First-principles data

[r2SCAN-D4/SMD//B3LYP-D4] the aqueous oxidation of the Si-H bond of SiH(SiH3)(OH)-H (a cluster model of silicon) by H2O2, 3 further explicit waters, etchant at 1 mol/L, multistep oxidation (remark: this method missed its lab check; the change with temperature is unreliable): log10(k_Eyring/s⁻¹) per bond at 80 °C with 1 mol/L etchant = 1.1
[PBE0-D3(BJ)/SMD//B3LYP-D4] Si–N bond-breaking reaction between HF₂⁻ and a cluster mimicking silicon nitride (Si(OH)₃-NHSiH₃) under aqueous conditions, no extra explicit H2O, [etchant] = 1 M, associative mechanism (remark: this method missed its lab check; the change with temperature is unreliable; with so few waters the barrier may be far off; ωB97M-V's Si-N barriers are far below those from measured etch rates): log10(k_Eyring/s⁻¹) per bond at 80 °C with 1 mol/L etchant = 5.5
[PBE0-D3(BJ)/SMD//B3LYP-D4] the aqueous oxidation of the Al-As bond of Al(OH)2(H2O)-AsH2 (a cluster model of AlAs) by Br2, 3 further explicit waters, etchant at 1 mol/L, multistep oxidation (remark: this method missed its lab check; the change with temperature is unreliable; rough, as its top isn't a saddle; the metal has fewer neighbors than in many solids, so may react far more easily than its film; the metal may hold too few waters; ωB97M-V's barriers on metals are below measured ones): log10(k_Eyring/s⁻¹) per bond at 80 °C with 1 mol/L etchant = 11.5
[PBE0-D3(BJ)/SMD//B3LYP-D4] acid hydrolysis of the Mo–O bond in the MoO₃ cluster model MoO₂(OH)-OMoO₂OH by aqueous H₃O⁺, with 2 extra water molecules treated explicitly, 1 mol L⁻¹ etchant, via hydrolysis (remark: this method missed its lab check; the change with temperature is unreliable; the metal has fewer neighbors than in many solids, so may react far more easily than its film; the metal may hold too few waters; ωB97M-V's barriers on metals are below measured ones; forms with a further bridge, which can be much lower, were left out): log10(k_Eyring/s⁻¹) per bond at 80 °C with 1 mol/L etchant = 1.9, log10(k_Eyring/s⁻¹) per bond at 160 °C with 1 mol/L etchant = 2.2
[LC-ωPBE-D3(BJ)/SMD//B3LYP-D4] acid hydrolysis of the In–N bond in the InN cluster model In(OH)F(H₂O)-NHIn(OH)₂(H₂O) by aqueous H₃O⁺, with 3 extra water molecules treated explicitly, 1 mol L⁻¹ etchant, via hydrolysis (remark: this method missed its lab check; the change with temperature is unreliable; the metal has fewer neighbors than in many solids, so may react far more easily than its film; the metal may hold too few waters; ωB97M-V's barriers on metals are below measured ones; forms with a further bridge, which can be much lower, were left out): log10(k_Eyring/s⁻¹) per bond at 80 °C with 1 mol/L etchant = 1.0, log10(k_Eyring/s⁻¹) per bond at 160 °C with 1 mol/L etchant = 3.0
[LC-ωPBE-D3(BJ)/SMD//B3LYP-D4] the aqueous cleavage of the Si-O bond of Si(C(CH3)3)(OH)2-OSiH3 (a cluster model of a low-k film or a silane's monolayer) by water (helped by H3PO4), 3 further explicit waters, etchant at 1 mol/L, associative path (remark: this method missed its lab check; the change with temperature is unreliable): log10(k_Eyring/s⁻¹) per bond at 80 °C with 1 mol/L etchant = -6.1, log10(k_Eyring/s⁻¹) per bond at 160 °C with 1 mol/L etchant = -4.6
[LC-ωPBE-D3(BJ)/SMD//B3LYP-D4] Ge-Ge bond-breaking attack of HF₂⁻(aq) on the Ge(GeH₃)(OH)₂-GeH₃ cluster model of germanium, 2 additional explicit water molecules, 1 M etchant, direct pathway without adduct formation (remark: this method missed its lab check; the change with temperature is unreliable; ωB97M-V's barriers for Ge and SiGe are far above those from measured etch rates): log10(k_Eyring/s⁻¹) per bond at 80 °C with 1 mol/L etchant = -8.7
[ωB97M-V/C-PCM//B3LYP-D4] Zr–O bond cleavage in Zr(OH)F₂-OZr(OH)₃ (a cluster model of ZrO₂) by HCl in aqueous solution, reactants plus 3 explicit H2O, preformed etchant complex conc. 1 M, incoming group attaches to the metal first (remark: this method missed its lab check; the change with temperature is unreliable; the metal has fewer neighbors than in many solids, so may react far more easily than its film; the metal may hold too few waters; ωB97M-V's barriers on metals are below measured ones; forms with a further bridge, which can be much lower, were left out): lg(k/s⁻¹) per bond from Eyring theory at 80 °C and c(preassociated etchant) = 1 mol/L = 3.7
[LC-ωPBE-D3(BJ)/SMD//B3LYP-D4] SiGe oxide etching by OH⁻(aq) (cluster Ge(OH)F₂-OSiH₃, Ge-O bond broken), with 3 extra explicit water molecules and 1 M etchant, via an associative route (remark: this method missed its lab check; the change with temperature is unreliable): log10(k_Eyring/s⁻¹) per bond at 80 °C with 1 mol/L etchant = 4.4
[ωB97M-V/C-PCM//B3LYP-D4] the aqueous cleavage of the Sc-O bond of Sc(OH)F(H2O)-OSc(OH)2(H2O) (a cluster model of Sc2O3) by F⁻, 3 further explicit waters, etchant at 1 mol/L, a path on which the metal first binds the new group (remark: this method missed its lab check; the change with temperature is unreliable; the metal has fewer neighbors than in many solids, so may react far more easily than its film; the metal may hold too few waters; ωB97M-V's barriers on metals are below measured ones; forms with a further bridge, which can be much lower, were left out): log10(k_Eyring/s⁻¹) per bond at 80 °C with 1 mol/L etchant = 6.3
[ωB97M-V/C-PCM//B3LYP-D4] aqueous peracetic acid with HF oxidizing the Ge-Ge bond of the germanium model cluster GeH(GeH₃)(OH)-GeH₃, 1 mol dm⁻³ preassociated etchant, 3 further water molecules treated explicitly, oxidation in more than one elementary step (remark: this method missed its lab check; the change with temperature is unreliable; B3LYP-D4 and ωB97M-V disagree, so the saddle may be misplaced; probably too high, as this functional overestimates saddles with a long O-O bond; ωB97M-V's barriers for Ge and SiGe are far above those from measured etch rates): lg(k/s⁻¹) per bond from Eyring theory at 80 °C and c(preassociated etchant) = 1 mol/L = -6.3
[PBE0-D3(BJ)/SMD//B3LYP-D4] aqueous-phase Ge–N bond scission by F⁻ in the model cluster GeF₃-NHGe(OH)₃ for the oxidised surface of germanium nitride, with 3 extra explicit water molecules and 1 M etchant, via an associative route (remark: this method missed its lab check; the change with temperature is unreliable): log10(k_Eyring/s⁻¹) per bond at 80 °C with 1 mol/L etchant = 5.9
[ωB97M-V/C-PCM//B3LYP-D4] Si–N bond-breaking reaction between H₂PO₄⁻ and a cluster mimicking silicon nitride (Si(NH₂)₂(OH)-NH₂) under aqueous conditions, with 3 extra explicit water molecules and 1 M etchant, via an associative route (remark: this method missed its lab check; the change with temperature is unreliable; ωB97M-V's Si-N barriers are far below those from measured etch rates): log10(k_Eyring/s⁻¹) per bond at 80 °C with 1 mol/L etchant = 5.7, log10(k_Eyring/s⁻¹) per bond at 160 °C with 1 mol/L etchant = 5.3
[LC-ωPBE-D3(BJ)/SMD//B3LYP-D4] neutral hydrolysis of the Ti–N bond of TiF₃-NH₂ (a model cluster for the oxidized titanium nitride surface) in water, extra explicit H2O: 3, medium: pure water, reaction: hydrolysis (remark: this method missed its lab check; the change with temperature is unreliable; the metal has fewer neighbors than in many solids, so may react far more easily than its film; the metal may hold too few waters; ωB97M-V's barriers on metals are below measured ones): log10 of the Eyring rate constant per bond (s⁻¹) in pure water at 80 °C = 5.4, log10 of the Eyring rate constant per bond (s⁻¹) in pure water at 160 °C = 6.7
[ωB97M-V/C-PCM//B3LYP-D4] the aqueous cleavage of the Al-N bond of Al(OH)2(H2O)-NHAl(OH)2(H2O) (a cluster model of AlN) by NH2OH (by its O), 3 further explicit waters, etchant at 1 mol/L, a path on which the metal first binds the new group (remark: this method missed its lab check; the change with temperature is unreliable; the metal has fewer neighbors than in many solids, so may react far more easily than its film; the metal may hold too few waters; ωB97M-V's barriers on metals are below measured ones; forms with a further bridge, which can be much lower, were left out): log10(k_Eyring/s⁻¹) per bond at 80 °C with 1 mol/L etchant = 4.4
[r2SCAN-D4/SMD//B3LYP-D4] breaking of the Si–N bond of Si(NH₂)₂-NH by a water molecule with the aid of H₃PO₄ in aqueous medium (silicon nitride modeled as the ring cluster Si(NH₂)₂NH(SiH₂NH)₃), with 3 extra explicit water molecules and 1 M etchant, via an associative route (remark: this method missed its lab check; the change with temperature is unreliable; probably overstates the barrier, as another protonated group would leave first; another path, with a much lower barrier, may be taken instead; ωB97M-V's Si-N barriers are far below those from measured etch rates): log10(k_Eyring/s⁻¹) per bond at 80 °C with 1 mol/L etchant = 4.8, log10(k_Eyring/s⁻¹) per bond at 160 °C with 1 mol/L etchant = 6.2
[ωB97M-V/C-PCM//B3LYP-D4] aqueous cleavage of the Si-O bond of Si(OH)2F-OH by two HF, 3 additional explicit water molecules, 1 M preassociated etchant, associative pathway (remark: this method missed its lab check; the change with temperature is unreliable): lg(k/s⁻¹) per bond from Eyring theory at 80 °C and c(preassociated etchant) = 1 mol/L = 3.5
[r2SCAN-D4/SMD//B3LYP-D4] aqueous cleavage of the Si-O bond of Si-OH at a corner of the cage Si4O6, whose other corners bear H (a cluster model of SiO2) by HF2⁻, with 3 extra explicit water molecules and 1 M etchant, via an associative route (remark: this method missed its lab check; the change with temperature is unreliable): log10(k_Eyring/s⁻¹) per bond at 80 °C with 1 mol/L etchant = 7.2
[LC-ωPBE-D3(BJ)/SMD//B3LYP-D4] oxidation by aqueous H₂SO₅ of the Si–Si bond in silicon modeled as a SiH(OH)₂–SiH₃ cluster, 3 extra explicit H2O, preassociated etchant at 1 mol/L, concerted oxidation (remark: this method missed its lab check; the change with temperature is unreliable): lg(k/s⁻¹) per bond from Eyring theory at 80 °C and c(preassociated etchant) = 1 mol/L = -0.9, lg(k/s⁻¹) per bond from Eyring theory at 130 °C and c(preassociated etchant) = 1 mol/L = -0.4
[r2SCAN-D4/SMD//B3LYP-D4] Al(OH)₂(H₂O)–NHAl(OH)₂(H₂O) + H2O (aqueous Al–N cleavage assisted by NH₃, AlN cluster model), with 3 extra water molecules treated explicitly, 1 mol L⁻¹ etchant, via hydrolysis (remark: this method missed its lab check; the change with temperature is unreliable; the metal has fewer neighbors than in many solids, so may react far more easily than its film; the metal may hold too few waters; ωB97M-V's barriers on metals are below measured ones; forms with a further bridge, which can be much lower, were left out): log10(k_Eyring/s⁻¹) per bond at 80 °C with 1 mol/L etchant = 6.4
[ωB97M-V/C-PCM//B3LYP-D4] SiH₂(SiH₃)-H + H₂O₂ + F⁻ reaction in water oxidizing the Si-H bond (silicon cluster model), 1 mol dm⁻³ preassociated etchant, 3 further water molecules treated explicitly, oxidation in more than one elementary step (remark: this method missed its lab check; the change with temperature is unreliable): lg(k/s⁻¹) per bond from Eyring theory at 80 °C and c(preassociated etchant) = 1 mol/L = -6.9
[PBE0-D3(BJ)/SMD//B3LYP-D4] Si–H hydrolysis of SiF₃-H (aqueous, H₃PO₄-assisted), with 3 extra explicit water molecules and 1 M etchant, via an associative route (remark: this method missed its lab check; the change with temperature is unreliable): log10(k_Eyring/s⁻¹) per bond at 80 °C with 1 mol/L etchant = 2.0, log10(k_Eyring/s⁻¹) per bond at 160 °C with 1 mol/L etchant = 2.4
[ωB97M-V/C-PCM//B3LYP-D4] aqueous cleavage of the Si-O bond of Si(OH)3-OAl(OH)3⁻ (a cluster model of a silicate of Al) by water (helped by H3PO4), with 3 extra explicit water molecules and 1 M etchant, via an associative route (remark: this method missed its lab check; the metal has fewer neighbors than in many solids, so may react far more easily than its film; the metal may hold too few waters; forms with a further bridge, which can be much lower, were left out): log10(k_Eyring/s⁻¹) per bond at 25 °C with 1 mol/L etchant = 1.1
[LC-ωPBE-D3(BJ)/SMD//B3LYP-D4] aqueous oxidation of the Si-Sb bond of SiH2(OH)-SbH2 (a cluster model of antimony-doped silicon) by peracetic acid, 3 extra explicit H2O, [etchant] = 1 M, multistep oxidation pathway (remark: this method missed its lab check; the change with temperature is unreliable): log10(k_Eyring/s⁻¹) per bond at 80 °C with 1 mol/L etchant = -2.9